First-principles data

crystal & space group & system & method & result \\
\hline
V3AsTe3 & P63/m & (11-20) surface, ending in half a plane of As over V & r²SCAN & outward relaxation of surface As atoms relative to the slab center -0.22 Å \\
elpasolite TbKCs$_{2}$Cl$_{6}$ & - & (110) surface plane, 2 Cl termination above Cs$_{2}$KTbCl$_{2}$ & r2SCAN+rVV10 & outward relaxation of surface Cl atoms relative to the slab center -0.31 Å \\
barium uranate & Pbcm & (102) surface plane, O termination above O and 2 O & r²SCAN & outward relaxation of surface O atoms relative to the slab center -0.14 Å \\
InCuPr & P$\bar{6}$2m & (10$\bar{1}$0) surface plane, Pr termination above Cu & r²SCAN & outward relaxation of surface Pr atoms relative to the slab center -0.18 Å \\
AgYBaO$_{3}$ & P2$_{1}$/m & (011) surface plane, Ba termination above O and AgO & r²SCAN & outward relaxation of surface Ba atoms relative to the slab center 0.14 Å \\
Sr2HfS4 & Pbam & (021) surface, ending in half a plane of S over half a plane of S and Sr & r2SCAN+rVV10 & outward relaxation of surface S atoms relative to the slab center -1.30 Å \\
Ga$_{2}$GeO$_{4}$ & Ama2 & (100) surface plane, half a plane of GeO termination above O & r²SCAN & outward relaxation of surface Ge atoms relative to the slab center -0.32 Å; outward relaxation of surface O atoms relative to the slab center -0.05 Å \\
Al$_{5}$Ni$_{2}$Ba & Immm & (011) surface plane, half a plane of Ba termination above Al & r²SCAN & outward relaxation of surface Ba atoms relative to the slab center 0.00 Å \\
K$_{3}$NpO$_{4}$(OH)$_{2}$·2H$_{2}$O & P2$_{1}$/c & (100) surface plane, H termination above O and K & r²SCAN & outward relaxation of surface H atoms relative to the slab center 0.09 Å \\
β-iron selenide & P4/nmm & (001) surface plane, Se termination above 2 Fe & r2SCAN+rVV10 & outward relaxation of surface Se atoms relative to the slab center 0.01 Å \\
MnMg$_{4}$O$_{5}$ & C2/m & (101) surface plane, MnMg4O5 termination above MnMg4O5 & r2SCAN+U & outward relaxation of surface O atoms relative to the slab center 0.01 Å; outward relaxation of surface Mg atoms relative to the slab center -0.05 Å; outward relaxation of surface Mn atoms relative to the slab center 0.06 Å \\
Ag$_{6}$GeO$_{8}$S & I4$_{1}$/amd & (101) surface plane, half a plane of Ag$_{2}$O$_{2}$ termination above 2 O & r²SCAN & outward relaxation of surface Ag atoms relative to the slab center -0.70 Å; outward relaxation of surface O atoms relative to the slab center 0.19 Å \\
MgSr$_{2}$H$_{6}$ & P$\bar{3}$m1 & (0001) surface plane, Sr termination above 3 H & r²SCAN & outward relaxation of surface Sr atoms relative to the slab center -0.14 Å \\
titanium diphosphide & Pnma & (100) surface plane, P termination above P and Ti & r²SCAN & outward relaxation of surface P atoms relative to the slab center -0.11 Å \\
SnCoY & Pnma & (101) surface plane, YSn termination above Y, Co and Sn & r²SCAN & outward relaxation of surface Sn atoms relative to the slab center 0.02 Å; outward relaxation of surface Y atoms relative to the slab center -0.12 Å \\
δ′-niobium nitride & - & (0001) surface plane, half a plane of Nb termination above N & r²SCAN & outward relaxation of surface Nb atoms relative to the slab center -0.40 Å \\